Compound  Space group  Functional  Calculated E_gap [eV]
Be2Si2NAs3  C2  r²SCAN  1.11